When an isolated pair of neutral B and Pt atoms (lowest electronic state found, head-on collision, by centre-of-mass energy) is calculated with scalar-relativistic ωB97M-V (remark: not checked against measurements), the closest-approach distance at 300 eV is 0.626 Å, the closest-approach distance at 1000 eV is 0.4235 Å and the closest-approach distance at 3000 eV is 0.2774 Å. We ran PBE0-D3(BJ) on the gas-phase reaction Bi(OH)3 → Bi(OH)2 + OH (remark: not checked against measurements) and found that its bond dissociation enthalpy at 298 K is 322.4 kJ/mol and its entropy change of the reaction at 298 K and 1 bar is 165 J/(mol K). When Si-terminated MnP-type RhSi(011) with one Si atom replaced by I at a depth of 1.4 Å (axes b < a < c) is calculated with BEEF-vdW on rescaled rev-vdW-DF2 geometries (remark: the same calculation in rev-vdW-DF2 missed its lab check on pure metals; metastable, as the impurity lies over 1 eV lower away from the site), the E_sub (I from HI(g) − ½H₂(g), Si to Si(s)) is 2.96 eV. When the reaction Si-O + H2O → Si-OH + H-O of one molecule with one Si-O bond in organosilicate glass (SiCOH) with one methyl group to three Si (modelled as Si30C10O55H30) (at one 1.62 Å bond picked for a low transition state, with the attacked Si bonded to 4 O, and the leaving O to 2 Si at an angle of 122° to the bond) is calculated with r2SCAN+rVV10 (remark: the glass is a bond-switching model), the zero-point shift in the energy of the molecular precursor state at the bond (free gas and empty glass as reference) is 0.06 eV, the ZPE of the transition state minus that of the free gas and the empty glass is -0.01 eV and the ZPE correction to the reaction energy (from the gas-phase molecule and pristine glass) is 0.10 eV. When an N atom (bonded to 2 H and N; accepting an H bond from O, donating an H bond to O) of intact adsorbed N2H4 on amorphous HfO2 with 6.7 OH per nm² (coverage 0.84 per nm²) is calculated with HSE06 ΔSCF on r2SCAN+rVV10 geometries (remark: not checked against measurements; one small patch, and a learned potential made the glass), the N 1s BE shift (reference: N attached to N and 2 H in N₂H₄ vapor) is -0.47 eV. When the electron-impact fragmentation of IrH(PF₃)₂ gas into the positive ion IrH(PF₃)⁺ and the negative ion PF₃⁻ is calculated with ωB97M-V//ωB97X-D3(BJ) (remark: not checked against measurements), the reaction threshold energy from thermochemistry at 0 K is 10.14 eV. We ran transition-state theory on optB88-vdW//r2SCAN+rVV10 on SiH3(NSi2H6) adsorbed on bare copper(111) (0.88 nm² cell, gas at 10 Pa) (remark: not checked against measurements) and found that its log10 θ_mol,eq (fractional, non-reactive) at 250 °C is -11.4. When the reaction O-H* + WF6 → O-WF5* + HF at a full inhibitor layer of acetic acid (bound by AcOH + OH* → C2H3O2* + H2O; 5.4 per nm²) on a-Al₂O₃ with a surface OH coverage of 7.2 per nm² (1.11 nm² cell) is calculated with r2SCAN+rVV10 (remark: not checked against measurements; an unconfirmed saddle; one patch of a glass that a learned potential made; the reference layer relaxed to a lower form; the slab has a lower form), the ΔE‡ relative to the separated reactants is 1.91 eV, the activation energy from the adsorbed state is 2.47 eV and the transition-state destabilization by the inhibitor (positive if raised), inhibited minus uninhibited surface at their respective best sites is 2.63 eV. When wurtzite-type Al₀.₇₅Sc₀.₂₅N with zinc substituted on 8.33% and silicon on 8.33% of the cation sites (stress-free, one quasi-random Al28Sc12Si4Zn4N48 cell) is calculated with r²SCAN (remark: the same calculation in r2SCAN+rVV10 missed its lab check), the ion-clamped dielectric constant perpendicular to c is 4.94 and the optical dielectric constant along the c-axis is 5.17. When In on Y's site in YAG (Y3Al5O12) (Ia-3d) (in the growth that favours it most, with chemical potentials relative to the elements of -2.98 eV for In and -8.43 eV for Y) is calculated with r2SCAN with HSE06 band edges + a polaron self-interaction correction (remark: not checked against measurements), the ΔEf(q = +1) with the Fermi energy at the VBM is -0.60 eV. We ran PBEsol on rescaled r2SCAN geometries on an unsupported (100) film with a thickness of 1.9 nm, made of RuSi (Pm3̄m, #221) (13 atomic layers, both faces Si-terminated, 300 K, current along [011]) (remark: not checked against measurements) and found that its ballistic conductance normalised to width is 15.5 G₀/nm, its ballistic conductance per unit cross-sectional area is 0.634 ×10¹⁵ S/m², its ratio of ballistic conductance per cross-sectional area to that of the bulk is 1.40 and its relative conductivity σ/σ_bulk (constant-τ approximation, same τ for both) is 0.771. When BaAl₂Si₂ (I4/mmm, #139) (r2SCAN structure) is calculated with r2SCAN + SOC + Boltzmann transport with a constant relaxation time (remark: the same calculation in r2SCAN missed its lab check on Hall coefficients for a constant mean free path; a component's sign depends on the scattering that is assumed), the weak-field ordinary Hall coefficient at 295 K with the magnetic field along the a axis is 5.29 ×10⁻¹⁰ m³/C, the low-field ordinary RH (295 K, H ∥ c) is -5.52 ×10⁻¹⁰ m³/C and the orientationally averaged weak-field ordinary Hall coefficient at 295 K is 1.69 ×10⁻¹⁰ m³/C.